Formula & Case & Theory & Remark & Result \\
\hline
electron-induced heterolytic cleavage WO(NH2)2 → W(NH2)2⁺ + O⁻ in the gas phase & - & PBE0-D3(BJ)//ωB97X-D3(BJ) & not checked against measurements & thermodynamic threshold energy at 0 K 12.83 eV \\
alpha-quartz SiO2 & complex formed by Al replacing Si and N replacing O, charge +1, spin 1/2, about C1 symmetry, nucleus: O with 1 Si at 1.59 Å and 1 Al at 1.69 Å, 2.61 Å from the atom with the most spin & hybrid DFT (HSE06) & - & spin-up minus spin-down p occupation in the atom's PAW sphere 0.009 electrons \\